| Formula | Case | Functional | Remark | Result |
|---|---|---|---|---|
| bare (0001) surface of α-Al2O3 | band of the rock of CH3 bonded to N (the 3rd highest in wavenumber of 3 such; 2 modes per cell) at the reacting site after the step SiMe3(NMe2) → SiMe3* + NMe2*, slab model with a cell area of 1.4 nm² | rev-vdW-DF2 | not checked against measurements; the product may have lower forms | infrared intensity (per cell, field normal to the surface) 0.0 km/mol |
| clean (0001) surface of ruthenium | C atom (in C5H7CuO2; bonded to H and 2 C, and to Ru of the surface) of the adsorbed product of the step Cu(acac)2 → Cu(acac)* + acac*, adsorbed at a surface density of 0.99 × 10¹⁴ per cm² | PBEsol ΔSCF on r2SCAN+rVV10 geometries | not checked against measurements; the product may have lower forms | core-level C 1s binding-energy shift (relative to C bonded to 4 H in gaseous CH4, after adding the adsorbate-free surface's work function) -1.52 eV |